compound, space group, theory, result
Ca4InN, "Cmcm, no. 63", r2SCAN+rVV10, slope of ln(magnetic moment) vs. ln(volume) 0.48; bulk modulus under hydrostatic loading 37.2 GPa
Ga4InMg, "F-43m, no. 216", DFT (r2SCAN), Im ε_inter at ħω = 3 eV 5.5; Im ε_inter at ħω = 5 eV 0.97
F5O7V4, "P1, no. 1", hybrid DFT (HSE06), computed min. direct gap 2.71 eV
NbSnV4, "F-43m, no. 216", DFT (r2SCAN), cell volume per atom 15.3 Å³ per atom
LiCl·H2O, Cmcm, DFT (r2SCAN), splitting of the top two valence bands 0.00 eV
Pt2Sr3Zn9, "Immm, no. 71", DFT (r2SCAN), L* (CIELAB colour) 85; color coordinate a* -2; b* value 11; C*ab 11
O6Sr2TaY, "C2/m, no. 12", DFT (r2SCAN), electron effective mass along [010] 0.50 m0; me* (3° from [001]) 0.62 m0; electron eff. mass (3° off the (100) normal) 4.8 m0
AsNbRu, "F-43m, no. 216", DFT (r2SCAN), modulus of elasticity in shear 74.0 GPa; elastic modulus 197 GPa; Poisson ratio (ν) 0.33; crystal density 8.54 g/cm^3; bulk modulus under hydrostatic loading 198 GPa; AU 0.14